Task: estimate the HSE result for a Zn vacancy in AgZn2InS4 [I-42m] (remark: further charges may be stable).
Answer: trap level Et − Ev (+2/0) 0.34 eV, trap depth Ec − Et (+2/0) 1.84 eV, trap level Et − Ev (0/-2) 0.86 eV and trap depth Ec − Et (0/-2) 1.32 eV

Task: estimate the r2SCAN+U result for the WSi2O6 (110) surface [C2/c] (O-terminated, with WO beneath).
Answer: site-projected magnetic moment of the outermost W atoms 0.77 μB

Q: What does r²SCAN give for the ScMgPt2Ga4 (102) surface [Amm2] (Sc-terminated, with Ga beneath)?
A: The work function φ is 3.8 eV.

Task: estimate the r²SCAN result for the (001) surface of Ti3CuO [Cmcm] (ending in Ti over O).
Answer: work function φ 3.5 eV

Task: estimate the r²SCAN result for the NaBeAs (10-10) surface [P63/mmc] (terminated by Be (out of BeAs), with As (out of BeAs) and 2 Na beneath, from the bulk band edges).
Answer: E_vac − E_CBM 1.6 eV

Task: estimate the r2SCAN with HSE06 band edges result for Al on B's site in Al4B6O15 [R3] (site 9b at 0.2 0.14 0.66, in the growth that favours it most) (remark: further charges may be stable).
Answer: ΔHf (EF = E_VBM + Eg/2) 1.62 eV

Q: What does r2SCAN+rVV10 with HSE06 band edges give for a La substitutional on Ca in CaMg2Bi2 [P-3m1] (remark: further charges may be stable)?
A: The number of unpaired electrons (q = +1) is 0.00 and the number of unpaired electrons (q = 0) is 1.

Task: estimate the HSE result for the La2TeS2 (10-10) surface [P-3m1] (terminated by a half-occupied layer of Te, with LaS beneath, from the bulk band edges).
Answer: E_vac − E_CBM 3.2 eV

Q: What does r2SCAN with HSE06 band edges give for O vacancy in ZnGaON [Pca21] (in equilibrium with the phases into which the crystal would decompose) (remark: further charges may be stable)?
A: The ΔHf (EF = E_VBM + Eg/2) is 1.21 eV.

Task: estimate the r²SCAN result for the (20-1) surface of Mn3Au11 [C2/m] (ending in half a plane of Au over half a plane of Au, half a plane of Au, Au, Au and Mn).
Answer: work function φ 4.7 eV

Q: What does r2SCAN+rVV10 give for Cu2TcCl6 [R-3]?
A: The energy above the ground-state hull is 0.0 meV atom⁻¹, the atomisation energy per atom is 3.42 eV per atom and the mass density is 3.82 g/cm³.

Q: What does r2SCAN+rVV10 give for a substitutionally disordered alloy of (SbxRh1−x)2Te3 (x = 0.75) [R-3m]?
A: The mean nearest-neighbour Sb–Te distance is 3.08 Å and the mean nearest-neighbour Rh–Te distance is 2.72 Å.

Task: estimate the r²SCAN result for a dilute B substitutional on Si in Co2FeSi [Fm-3m] (remark: with a chemical potential of -1.23 eV for the replaced atom).
Answer: solution energy E_sol (elemental solute reference) 0.69 eV

Task: estimate the r2SCAN+rVV10 with HSE06 band edges result for a Te substitutional on I in PtI3 (platinum triiodide) [C2/c] (site 8f at 0.14 0.1 0.12, in equilibrium with the phases into which the crystal would decompose).
Answer: E_form at the VBM (q = +1) 0.46 eV, E_form at the VBM (q = 0) 0.69 eV and E_form at the VBM (q = -1) 1.53 eV

Q: What does r²SCAN give for an isolated Ru impurity in alpha-moly disilicide [I4/mmm] (remark: it replaces Mo; with a chemical potential of -1.41 eV for the replaced atom)?
A: The solution energy E_sol (elemental solute reference) is -0.74 eV.

Task: estimate the r2SCAN+rVV10 result for the C9H4FeN2O4 (001) surface [P21/c] (terminated by H (out of CH2), with N (out of CN), C (out of CH), H (out of CH), C (out of CN), N, CH (out of CH2) and C beneath).
Answer: surface energy γ 0.4 J m-2

Task: estimate the HSE result for the beta-antimony(III,V) oxide (11-1) surface (terminated by O (out of SbO), with Sb (out of SbO) and O beneath, from the bulk band edges).
Answer: E_vac − E_CBM 3.4 eV

Q: What does r2SCAN with HSE06 band edges give for a C substitutional on O in NdOCl (neodymium oxide chloride) [P4/nmm] (remark: further charges may be stable; 4f levels left out)?
A: The trap level Et − Ev (+1/0) is 3.38 eV, the trap depth Ec − Et (+1/0) is 2.69 eV, the trap level Et − Ev (0/-1) is 3.45 eV, the trap depth Ec − Et (0/-1) is 2.62 eV, the trap level Et − Ev (-1/-2) is 3.99 eV and the trap depth Ec − Et (-1/-2) is 2.07 eV.

Q: What does r²SCAN give for a (112)-oriented surface of CdSO4 (cadmium(II) sulfate) [Cmcm] (O-terminated, with O and O beneath)?
A: The filled surface-state level above Ev is 0.52 eV, the unoccupied surface-state position below the conduction band edge is 0.10 eV and the scalar surface stress ½ Tr f (positive if tensile) is 1.0 N/m.

Q: What does r²SCAN give for a neutral C vacancy in trigonal V6C5 (site 3a at 0.44 0.56 1/3, C-rich)?
A: The defect formation energy is 1.4 eV.

Q: What does r2SCAN with HSE06 band edges give for an O vacancy in Bi2S6O21 [P-1] (site 2i at 0.23 0.7 0.03) (remark: further charges may be stable)?
A: The trap level Et − Ev (-1/-2) is 5.05 eV and the trap depth Ec − Et (-1/-2) is 0.91 eV.

Task: estimate the r²SCAN result for the (010) surface of Zr5NbC5 [C2/m] (ending in Zr5NbC5 over Zr5NbC5).
Answer: outward displacement of the outermost Nb atoms relative to the slab centre -0.26 Å and outward displacement of the outermost C atoms relative to the slab centre -0.01 Å

Task: estimate the r²SCAN result for the (112) surface of CaAgPO4 [Cmcm] (ending in O over O).
Answer: outward displacement of the outermost O atoms relative to the slab centre -0.53 Å

Task: estimate the r2SCAN+rVV10 with HSE06 band edges result for an Al substitutional on Ge in Tl2GeSe3 [P-1] (in the growth that favours it most) (remark: further charges may be stable).
Answer: E_form at the VBM (q = -1) 0.88 eV